Computed values

According to DFT (PBE), Sn2W (space group #180) has a lowest optical phonon at the zone centre (negative if imaginary) of 73.61 cm⁻¹. According to DFT (LDA), NiRu (space group #123) ([001]–[100] shear strain: +4.5%) has a lowest optical phonon at the zone centre (negative if imaginary) of 168.0 cm⁻¹. At the SevenNet-0 (machine-learned potential) level, Ca3SbPO8 (space group #160) shows a lowest optical phonon at the zone centre (negative if imaginary) of -192.3 cm⁻¹. At the r2SCAN+D3(BJ) level, 1T-TiTe2 (space group #164) ((0001) plane strained biaxially by -1.6%) shows a lowest optical phonon at the zone centre (negative if imaginary) of 103.4 cm⁻¹. According to PET-OMat-S (machine-learned potential), Cd2Co3Fe3C2 (space group #99) has a lowest optical phonon at the zone centre (negative if imaginary) of 107.0 cm⁻¹. According to Tersoff (force field), ordered Ge0.25Si0.75 (space group #160) ((0001) plane strained biaxially by +3%, remaining dimensions unchanged) has a lowest optical phonon at the zone centre (negative if imaginary) of 139.7 cm⁻¹. According to MACE-MPA-0+D3(BJ) (machine-learned potential), ordered W0.5Mo0.5S1.75Se0.25 (space group #6) has a lowest optical phonon at the zone centre (negative if imaginary) of 25.26 cm⁻¹. According to DFT (PBEsol), a two-dimensional (2D) nanosheet of CuSnO2 has a lowest optical phonon at the zone centre (negative if imaginary) of 153.4 cm⁻¹. According to DFT (LDA), SiC (space group #194) (P = 8 GPa) has a lowest optical phonon at the zone centre (negative if imaginary) of 10.60 cm⁻¹. According to AM05, NbTiN2 (space group #12) has a lowest optical phonon at the zone centre (negative if imaginary) of 127.1 cm⁻¹. At the PET-OMAD-S+D3(BJ) (machine-learned potential) level, ordered InSe0.75S0.25 (space group #156) shows a lowest optical phonon at the zone centre (negative if imaginary) of 22.14 cm⁻¹. According to PET-MAD-S 1.6 (machine-learned potential), ordered Hf0.25Zr0.5Ti0.25Si2 (space group #8) has a lowest optical phonon at the zone centre (negative if imaginary) of 122.6 cm⁻¹. At the SevenNet-0 (machine-learned potential) level, Al2Ni (space group #164) ((0001) plane strained biaxially by +1.5%) shows a lowest optical phonon at the zone centre (negative if imaginary) of 174.5 cm⁻¹. At the DFT (PBE) level, Pb3ZrTi2O9 (space group Cmm2) (at 7.5 GPa) shows a lowest optical phonon at the zone centre (negative if imaginary) of 28.83 cm⁻¹. According to DFT (r2SCAN), ordered Zr0.5Ti0.5PdSn (space group #115) (P = 4 GPa) has a lowest optical phonon at the zone centre (negative if imaginary) of 105.1 cm⁻¹. At the SevenNet-l3i5 (machine-learned potential) level, FeY2NaO6 (space group #148) shows a lowest optical phonon at the zone centre (negative if imaginary) of 130.8 cm⁻¹. At the PET-OMat-S (machine-learned potential) level, La2MnFeO6 (space group R-3) (remark: not the ground state) shows a lowest optical phonon at the zone centre (negative if imaginary) of -373.2 cm⁻¹. At the PET-OMat-S (machine-learned potential) level, Ta3NbP4 (space group Pmmm) shows a lowest optical phonon at the zone centre (negative if imaginary) of -147.8 cm⁻¹. At the MACE-MPA-0 (machine-learned potential) level, a two-dimensional (2D) nanosheet of ordered HfSe1.5S1.5 (remark: doubtful) shows a lowest optical phonon at the zone centre (negative if imaginary) of 42.40 cm⁻¹. According to DFT (PBE), HfN (space group #194) (+3.6% strain along the [0001] axis, no transverse cell relaxation) has a lowest optical phonon at the zone centre (negative if imaginary) of 108.8 cm⁻¹. According to DFT (PBEsol), ordered ZrSi0.5Ge0.5 (space group #47) (lattice fixed to that of Ti2SiGe) has a lowest optical phonon at the zone centre (negative if imaginary) of 129.6 cm⁻¹. At the PBE+D3(BJ) level, 3R-WS2 (space group #160) ((10-10) plane strained biaxially by +1%) shows a lowest optical phonon at the zone centre (negative if imaginary) of 292.7 cm⁻¹. According to DFT (PBE), a two-dimensional (2D) nanosheet of TaS2 (ε_biax = +2% in plane) has a lowest optical phonon at the zone centre (negative if imaginary) of 201.9 cm⁻¹. At the revPBE level, half-Heusler BiNiY (space group #216) ((001) plane strained biaxially by +3%, remaining dimensions unchanged) shows a lowest optical phonon at the zone centre (negative if imaginary) of 128.9 cm⁻¹. According to MACE-MPA-0 (machine-learned potential), AlAs (space group #186) (lattice fixed to that of AlP) has a lowest optical phonon at the zone centre (negative if imaginary) of 49.73 cm⁻¹. At the DFT (LDA) level, ordered SnS1.75Se0.25 (space group #160) shows a lowest optical phonon at the zone centre (negative if imaginary) of 52.34 cm⁻¹. According to SevenNet-0 (machine-learned potential), Ni2InSb (space group #187) has a lowest optical phonon at the zone centre (negative if imaginary) of 107.1 cm⁻¹. According to DFT (PBE), TiTa8AlC6 (space group P-6m2) has a lowest optical phonon at the zone centre (negative if imaginary) of -80.60 cm⁻¹. At the rigid-ion Morse (force field) level, MgZnSc4O8 (space group F-43m) shows a lowest optical phonon at the zone centre (negative if imaginary) of 176.9 cm⁻¹. According to DFT (r2SCAN), AuSrAs (space group #194) has a lowest optical phonon at the zone centre (negative if imaginary) of 51.88 cm⁻¹. According to MACE-MPA-0 (machine-learned potential), Mg2Co3Pd3C2 (space group P-4m2) has a lowest optical phonon at the zone centre (negative if imaginary) of 24.36 cm⁻¹. At the PET-MAD-S 1.6 (machine-learned potential) level, Ga2S3 (space group #167) shows a lowest optical phonon at the zone centre (negative if imaginary) of 70.46 cm⁻¹.